1. triclinic C6H9BrN4O in P-1, #2: HSE06 hybrid DFT calculated smallest direct gap 4.38 eV, calculated band gap with SOC 4.36 eV
2. tetragonal MgMn2F6 in P42/mnm, #136: HSE06 hybrid DFT calculated smallest direct gap 5.40 eV
3. hexagonal CeOBr2 in P63/mmc, #194: HSE06 hybrid DFT calculated smallest direct gap 2.05 eV, calculated band gap with SOC 1.68 eV, calculated SOC-corrected minimum direct gap 1.80 eV
4. rhombohedral CsTl2Mn3Cl9 in R-3m, #166: HSE06 hybrid DFT calculated smallest direct gap 4.69 eV, calculated band gap with SOC 4.32 eV